With HSE06, we obtain for an ordinary Si-Si bond close to the interface of SiO2 with Si0.75Ge0.25(001) coherently strained to Si (1.6 Å into the Si0.75Ge0.25 from interface 1, total charge 0, reaction: Si-Si + HCl → Si-Cl + H-Si) (remark: one path at one site in one model; not checked against measurements) an EIS − E(site⁰) − E(HCl, gas) of 0.77 eV and an EFS relative to neutral site + HCl(g) of 1.26 eV.

With r2SCAN, we obtain for V_O near the Si4O5N2/Si(001) interface (0.3 Å into the amorphous Si4O5N2 from interface 1, total charge 0, reaction: Si-Si + HCl → Si-Cl + H-Si) (remark: one path at one site in one model; not checked against measurements) an EIS − E(site⁰) − E(HCl, gas) of -0.16 eV, a relative energy of the transition state (zero: separated neutral site and HCl gas molecule) of 1.46 eV and an EFS relative to neutral site + HCl(g) of -0.10 eV.

Calculations on an ordinary bond between two C atoms close to where SiO2 meets the polar faces of 4H-SiC (interface model 4) (1.1 Å into the 4H-SiC from interface 1, the Si face, (0001), of 4H-SiC against SiO2, total charge 0, reaction: C-C + HCl → C-Cl + H-C) with RPBE (remark: one path at one site in one model; not checked against measurements) yield an EIS − E(site⁰) − E(HCl, gas) of 1.94 eV and a relative energy of the transition state (zero: separated neutral site and HCl gas molecule) of 6.30 eV.

With HISS, we obtain for a regular Si-Si bond near the interface of SiO2 on Si(001) (0.2 Å into the amorphous SiO2 from interface 2, total charge 0, reaction: Si-Si + HCl → Si-Cl + H-Si) (remark: one path at one site in one model; an end point may not be fully relaxed; not checked against measurements) an EIS − E(site⁰) − E(HCl, gas) of 0.32 eV.

Calculations on V_O near the a-SiO2/a-InGaZnO4 interface, model 2 (1.8 Å into the amorphous SiO2 from interface 1, total charge 0, reaction: Si-Si + HCl → Si-Cl + H-Si) with r2SCAN+rVV10 (remark: one path at one site in one model; may include a change elsewhere in the stack; not checked against measurements) yield an EIS − E(site⁰) − E(HCl, gas) of 0.49 eV, a relative energy of the transition state (zero: separated neutral site and HCl gas molecule) of 0.82 eV and an EFS relative to neutral site + HCl(g) of -2.76 eV.